Computed values

## YZrFe6B4 (Pmmm)
r²SCAN+SOC results
magnetocrystalline anisotropy coefficient: 0.55 MJ/m³
magneto-crystalline anisotropy energy E_MCA: 0.076 meV per magnetic atom
magnetic anisotropy field H_K: 1.7 T
hardness parameter κ: 1.01
theoretical maximum energy product: 134 kJ/m³

## In₄FeMg (Pmma, orthorhombic)
r²SCAN+SOC results
magnetocrystalline anisotropy coefficient: 0.099 MJ/m³
magneto-crystalline anisotropy energy E_MCA: 0.081 meV per magnetic atom

## MoMnB2 (Amm2)
r²SCAN+SOC results
magnetocrystalline anisotropy coefficient: 0.80 MJ/m³
magneto-crystalline anisotropy energy E_MCA: 0.19 meV per magnetic atom

## PtNi (Pmmm, orthorhombic)
r²SCAN+SOC results
magnetocrystalline anisotropy coefficient: 2.36 MJ/m³
magneto-crystalline anisotropy energy E_MCA: 0.39 meV per magnetic atom
magnetic anisotropy field H_K: 11 T
hardness parameter κ: 3.16
theoretical maximum energy product: 59 kJ/m³

## Co₃Y₅ (I4/mcm, tetragonal)
r²SCAN+SOC results
magnetocrystalline anisotropy coefficient: -0.069 MJ/m³
magneto-crystalline anisotropy energy E_MCA: -0.027 meV per magnetic atom

## Al₄NiFe₃ (P2/m, monoclinic)
r²SCAN+SOC results
magnetocrystalline anisotropy coefficient: 0.048 MJ/m³
magneto-crystalline anisotropy energy E_MCA: 0.0098 meV per magnetic atom

## Ir₉CoW₂ (P4/mmm, tetragonal)
r²SCAN+SOC results
magnetocrystalline anisotropy coefficient: 0.78 MJ/m³
magneto-crystalline anisotropy energy E_MCA: 0.83 meV per magnetic atom

## CrAgTe₂ (R3m, rhombohedral)
r²SCAN+SOC results
magnetocrystalline anisotropy coefficient: 0.13 MJ/m³
magneto-crystalline anisotropy energy E_MCA: 0.084 meV per magnetic atom

## Co2RuZnN (P4/mmm)
r²SCAN+SOC results
magnetocrystalline anisotropy coefficient: -0.65 MJ/m³
magneto-crystalline anisotropy energy E_MCA: -0.11 meV per magnetic atom

## Rh₂CaO₆ (P3̄1m, trigonal)
r²SCAN+SOC results
magnetocrystalline anisotropy coefficient: 0.20 MJ/m³
magneto-crystalline anisotropy energy E_MCA: 0.072 meV per magnetic atom

## Ga₄Pd₂CoY (R3̄m, rhombohedral)
r²SCAN+SOC results
magnetocrystalline anisotropy coefficient: 0.016 MJ/m³
magneto-crystalline anisotropy energy E_MCA: 0.013 meV per magnetic atom

## RuBi₂AgO₆ (R3, rhombohedral)
r²SCAN+SOC results
magnetocrystalline anisotropy coefficient: 0.75 MJ/m³
magneto-crystalline anisotropy energy E_MCA: 0.66 meV per magnetic atom

## CoFe₂Mn (I4/mmm, tetragonal)
r²SCAN+SOC results
magnetocrystalline anisotropy coefficient: 2.35 MJ/m³
magneto-crystalline anisotropy energy E_MCA: 0.17 meV per magnetic atom
magnetic anisotropy field H_K: 8.6 T
hardness parameter κ: 2.51
theoretical maximum energy product: 93 kJ/m³

## PtPd₃Mn₂ (Cmmm, orthorhombic)
r²SCAN+SOC results
magnetocrystalline anisotropy coefficient: 0.79 MJ/m³
magneto-crystalline anisotropy energy E_MCA: 0.22 meV per magnetic atom

## Nb₂CrS₆ (C2/m, monoclinic)
r²SCAN+SOC results
magnetocrystalline anisotropy coefficient: 0.028 MJ/m³
magneto-crystalline anisotropy energy E_MCA: 0.031 meV per magnetic atom

## Nb2FeRh9 (P4/mmm)
r²SCAN+SOC results
magnetocrystalline anisotropy coefficient: -0.13 MJ/m³
magneto-crystalline anisotropy energy E_MCA: -0.14 meV per magnetic atom

## In₃CoY₄ (P4/mmm, tetragonal)
r²SCAN+SOC results
magnetocrystalline anisotropy coefficient: -0.14 MJ/m³
magneto-crystalline anisotropy energy E_MCA: -0.18 meV per magnetic atom

## Ni₃SrBa (P3m1, trigonal)
r²SCAN+SOC results
magnetocrystalline anisotropy coefficient: 0.027 MJ/m³
magneto-crystalline anisotropy energy E_MCA: 0.0071 meV per magnetic atom

## Zn₁₅Mn₂La₂ (R3̄m, rhombohedral)
r²SCAN+SOC results
magnetocrystalline anisotropy coefficient: -0.099 MJ/m³
magneto-crystalline anisotropy energy E_MCA: -0.097 meV per magnetic atom

## MoV₂SiO₆ (P1, triclinic)
r²SCAN+SOC results
magnetocrystalline anisotropy coefficient: 0.31 MJ/m³
magneto-crystalline anisotropy energy E_MCA: 0.064 meV per magnetic atom
magnetic anisotropy field H_K: 3.3 T
hardness parameter κ: 2.67
theoretical maximum energy product: 11 kJ/m³

## Al₆Mn (Cmcm, orthorhombic)
r²SCAN+SOC results
magnetocrystalline anisotropy coefficient: 0.0075 MJ/m³
magneto-crystalline anisotropy energy E_MCA: 0.0050 meV per magnetic atom

## V₂Te₃ (R3̄c, rhombohedral)
r²SCAN+SOC results
magnetocrystalline anisotropy coefficient: 4.96 MJ/m³
magneto-crystalline anisotropy energy E_MCA: 1.9 meV per magnetic atom
magnetic anisotropy field H_K: 33 T
hardness parameter κ: 6.63
theoretical maximum energy product: 28 kJ/m³

## C₂₄H₂₀Mn₃N₁₀O₁₀ (P1̄, triclinic)
r²SCAN+SOC results
magnetocrystalline anisotropy coefficient: 0.0033 MJ/m³
magneto-crystalline anisotropy energy E_MCA: 0.0047 meV per magnetic atom

## InTa₂Ti₄ (C2/m, monoclinic)
r²SCAN+SOC results
magnetocrystalline anisotropy coefficient: 2.24 MJ/m³
magneto-crystalline anisotropy energy E_MCA: 0.45 meV per magnetic atom
magnetic anisotropy field H_K: 13 T
hardness parameter κ: 3.79
theoretical maximum energy product: 39 kJ/m³